Simulation summary

Pd₆CuBi in P4/mmm, #123 by DFT-r2SCAN => interband imaginary permittivity ε″ at 0.5 eV 103, interband imaginary permittivity ε″ at 0.75 eV 68, interband imaginary permittivity ε″ at 1 eV 46, interband imaginary permittivity ε″ at 1.25 eV 35, interband imaginary permittivity ε″ at 1.5 eV 32, interband imaginary permittivity ε″ at 2 eV 26
Au₈In₂Al₃ in Cmmm, #65 by DFT-r2SCAN => interband imaginary permittivity ε″ at 0.5 eV 124, interband imaginary permittivity ε″ at 0.75 eV 89, interband imaginary permittivity ε″ at 1 eV 50, interband imaginary permittivity ε″ at 1.25 eV 34, interband imaginary permittivity ε″ at 1.5 eV 26, interband imaginary permittivity ε″ at 2 eV 16
TiTa₂Al₂ in P4/mbm, #127 by DFT-r2SCAN => interband imaginary permittivity ε″ at 0.5 eV 29, interband imaginary permittivity ε″ at 0.75 eV 29, interband imaginary permittivity ε″ at 1 eV 24, interband imaginary permittivity ε″ at 1.25 eV 20, interband imaginary permittivity ε″ at 1.5 eV 20, interband imaginary permittivity ε″ at 2 eV 16
Cu₂AuZn₃ in Cmmm, #65 by DFT-r2SCAN => interband imaginary permittivity ε″ at 0.5 eV 76, interband imaginary permittivity ε″ at 0.75 eV 22, interband imaginary permittivity ε″ at 1 eV 8.3, interband imaginary permittivity ε″ at 1.25 eV 4.3, interband imaginary permittivity ε″ at 1.5 eV 4.1, interband imaginary permittivity ε″ at 2 eV 9.0
TaNb₃W₂Mo₆ in Immm, #71 by DFT-r2SCAN => interband imaginary permittivity ε″ at 0.5 eV 55, interband imaginary permittivity ε″ at 0.75 eV 42, interband imaginary permittivity ε″ at 1 eV 36, interband imaginary permittivity ε″ at 1.25 eV 36, interband imaginary permittivity ε″ at 1.5 eV 32, interband imaginary permittivity ε″ at 2 eV 27
Sr₂Ni₅Ge₄ in C2/m, #12 by DFT-r2SCAN => interband imaginary permittivity ε″ at 0.5 eV 63, interband imaginary permittivity ε″ at 0.75 eV 29, interband imaginary permittivity ε″ at 1 eV 23, interband imaginary permittivity ε″ at 1.25 eV 21, interband imaginary permittivity ε″ at 1.5 eV 19, interband imaginary permittivity ε″ at 2 eV 13
Ti4GaSnC2 in P-6m2 by DFT-r2SCAN => interband imaginary permittivity ε″ at 3 eV 16, interband imaginary permittivity ε″ at 5 eV 12
Sr₄Ge₂Bi₅ in P2/m, #10 by r²SCAN+rVV10 => interband imaginary permittivity ε″ at 3 eV 7.5, interband imaginary permittivity ε″ at 5 eV 6.2